Calculated properties

a-InGaZnO4, Ga atom (bonded to 4 O; 2.30 Å from the defect) at an O vacancy holding two H (charge +2; as one H on metal and a hydroxyl; the missing O was bonded to 3 In; nearest metals In at 2.0 Å, In at 2.1 Å, In at 2.3 Å, Zn at 3.1 Å and In at 3.2 Å) | r2SCAN meta-GGA (remark: such values missed their lab check; a learned potential made the glass) | nuclear quadrupole coupling constant C_Q of ⁷¹Ga 16.4 MHz | electric field gradient asymmetry parameter 0.87